Ni₃IrZr₂Si₄ [No. 115] was studied in HSE03, where its calculated E_gap equals 0.0 eV.
YMg₂SbO₆ [No. 146] (sheared by +3.6% between the [0001] and [1-100] axes) was studied in HSE06 hybrid DFT, where its calculated E_gap equals 5.3 eV.